DFT results

RbBaIrH6 (space group F-43m) by r2SCAN → magnetic moment 0.0 μB/atom
Th2SbI2 (space group R-3m) by r2SCAN → magnetic moment 0.0 μB/atom
Ta8HgSe (space group P4mm) by r2SCAN+rVV10 → density 15.35 g/cm³, energy above competing phases 95 meV/atom, cohesive energy 7.09 eV/atom, states at Fermi level 0.87 per eV per atom
Zr4MnN2 (space group I4/mmm) by r2SCAN → formation energy -1.1 eV/atom
PbBi2Te2S2 (space group R-3m) by rev-vdW-DF2 → calculated least direct gap 0.29 eV
CrWMoO6 (space group P312) by r2SCAN → volume 10 Å³/atom
VRu3PtBe3 (space group R-3m) by r2SCAN → volume 12 Å³/atom
RhPSe (space group P213) by G0W0@r2SCAN → least direct gap by G0W0 from r2SCAN 2.09 eV, excess of the least direct gap over the band gap by G0W0 from r2SCAN 0.28 eV
BaCrSi2O6 (space group P4/mmm) by r2SCAN+U → energy above competing phases 25 meV/atom
OsTeSe (space group Pmn21) by HSE06 → calculated least direct gap 1.65 eV
LiLuOF2 (space group P21/c), gap: HSE06, wavelength: 589, thickness: 500 by r2SCAN → calculated Kane energy of the transition across the least direct gap 0.81 eV
spinel Dy2CdS4 by r2SCAN+rVV10 (remark: 4f levels left out) → calculated band gap 1.5 eV [measured: band gap = 2.5 eV (spinel)]
BaI8 (space group C2/m) by PBE → density 1.66 g/cm³, cohesive energy 1.96 eV/atom
La3Ge3Br2 (space group C2/m) by PBE → formation energy -1.2 eV/atom
Cu2GeSe3 (space group I-4m2) by r2SCAN → calculated band gap 0.0 eV [measured: Cu2GeSe3 (Imm2): band gap = 0.78 eV (direct)]
cubic K2SnCl6 (space group Fm-3m) by r2SCAN+rVV10 → density 2.82 g/cm³, energy above competing phases 6 meV/atom, cohesive energy 3.25 eV/atom [measured: density = 2.71 g/cm³ (cubic)]
BaLa2O4 (space group Cmcm) by a learned potential, on a structure that the potential relaxed and DFT didn't → volume by a learned potential, on a structure that it relaxed and DFT didn't 18.13 Å³ per atom, formation energy by a learned potential, on a structure that it relaxed and DFT didn't -3.468 eV per atom, energy above rivals by a learned potential, on a structure that it relaxed and DFT didn't 44 meV per atom
GdCo2NiB2 (space group Cmmm) by r2SCAN → density 8.98 g/cm³, energy above competing phases 38 meV/atom, cohesive energy 5.49 eV/atom, states at Fermi level 0.25 per eV per atom
CoTeO3 (space group Pnma) by r2SCAN+U → largest altermagnetic splitting 0.14 eV, mean altermagnetic splitting 0.024 eV, lead of the best altermagnetic order over the best other 0.4 meV per magnetic atom
LiZnSbO4 (space group Imma) by r2SCAN → calculated band gap 2.3 eV
Ba3SrCuO5 (space group Pmmn) by r2SCAN → volume 18 Å³/atom
HoPtSi (space group Pnma) by PBE → density 11.56 g/cm³, energy above competing phases -118 meV/atom, states at Fermi level 0.44 per eV per atom
TaWB (space group Cmcm) by r2SCAN → volume 13 Å³/atom
MnTh3Sb2N3 (space group P4/nmm) by r2SCAN → volume 22 Å³/atom
Ca2AuBi (space group P21/m) by r2SCAN+rVV10 → shear modulus 28 GPa, Young's modulus 70 GPa
MnI2 (space group Ibam) by r2SCAN+rVV10 → density 4.42 g/cm³, cohesive energy 2.89 eV/atom [measured: MnI2 (CdI2 type, P-3m1): density = 5.04 g/cm³ (from neutron lattice constants), cohesive energy = 175 kcal/mol]
RbGeH3 (space group P21/m) by derived from G0W0 with the Bethe-Salpeter equation (from r2SCAN) → calculated mismatch between the optical gap and 3.9 eV 0.04 eV
LiMnInS3 (space group R3m) by r2SCAN → formation energy -1.1 eV/atom
ScCo2Al (space group Fm-3m) by r2SCAN → volume 13 Å³/atom
Mg2PbN (space group P63/mmc) by r2SCAN → shear modulus 24 GPa, Young's modulus 65 GPa
ordered BaSe0.5S0.5 (space group R-3m) by PBE → formation energy -2.1 eV/atom
K2ZnNiF6 (space group P4/mmm) by r2SCAN linear response → magnon bandwidth by linear response 41 meV, Curie-Weiss temperature by linear response -150 K, magnon speed by linear response 24.4 km/s